Compound  Method  Remark  Result
cubic TiRu(111) grown on orthorhombic Sb2S3(100)  r2SCAN+rVV10  -  shortest distance across 2.30 Å; interface dipole -0.713 eV
orthorhombic TiGe2(010) grown on monoclinic ZrS3(001)  r2SCAN+rVV10  this method failed a lab check: work of separation  work of separation 0.457 J/m²
hexagonal PtSn(10-10) grown on 2H-AgAlO2(10-10)  r2SCAN+rVV10  -  shortest distance across 2.12 Å; interface dipole 0.336 eV
cubic ScPd3(111) grown on trigonal Ge2Sb2Te5(0001)  r2SCAN+rVV10  -  shortest distance across 2.56 Å; interface dipole 0.246 eV
film of sulvanite-type Cu3TaTe4(110) on tetragonal CuInS2(101)  r2SCAN+rVV10 with HSE06 band edges  -  valence offset (film less substrate) 0.158 eV; conduction offset (film less substrate) 0.602 eV
cubic CoSi(100) grown on tetragonal FePt(001)  r2SCAN+rVV10  -  work of separation 4.19 J/m²; shortest distance across 2.22 Å; contact potential 0.0641 eV
film of tetragonal SrTiN2(001) on orthorhombic Bi2SiO5(100)  r2SCAN+rVV10 with HSE06 band edges  -  valence offset (film less substrate) 1.71 eV; conduction offset (film less substrate) -0.113 eV
P4/nmm BaZrN2(001) on P42/mnm NiF2(100)  r2SCAN+rVV10 with HSE06 band edges  -  valence offset (film less substrate) 3.79 eV; conduction offset (film less substrate) -0.212 eV
In0.1875Al0.0625Ga0.75As–Ga0.75In0.25As heterointerface (substrate: GaAs(001))  HSE06+SOC  -  electron barrier from the first layer into the second -0.109 eV; hole barrier from the first layer into the second -0.0629 eV; theoretical first layer's gap 1.12 eV; theoretical second layer's gap 0.950 eV
P63/mmc Zr(0001) on Pnma LaBO3(011), fit 2  r2SCAN+rVV10 with HSE06 band edges  this method failed a lab check: a barrier's change between two metals on one substrate  electron barrier 1.65 eV; hole barrier 5.09 eV
Fd-3m YNi2(111) on Fm-3m PtSn2(111)  r2SCAN+rVV10  -  work of separation 2.64 J/m²; shortest distance across 2.46 Å; contact potential -0.917 eV
film of orthorhombic LaAsTe(001) on cubic Ge(100)  r2SCAN+rVV10 with HSE06 band edges  -  valence offset (film less substrate) -0.496 eV; conduction offset (film less substrate) -0.712 eV
Immm Nb3B4(001) on R-3m Bi2Te3(0001)  r2SCAN+rVV10  this method failed a lab check: work of separation  work of separation 2.32 J/m²
trigonal MgO2H2(0001) grown on hexagonal ZnO(0001)B, fit 3  r2SCAN+rVV10  -  work of separation 1.12 J/m²; shortest distance across 1.56 Å
stack with a mixed oxide of dysprosium (50%) and gadolinium (50%) between amorphous SiO2 and amorphous HfO2  DFT-r2SCAN  a learned potential made the glass  threshold shift -0.397 V; added thickness 2.57 Å; energy per cation from its crystalline oxide -0.126 eV
cubic YSe(100) grown on cubic InAs(100)  r2SCAN+rVV10  this method failed a lab check: work of separation  work of separation 0.962 J/m²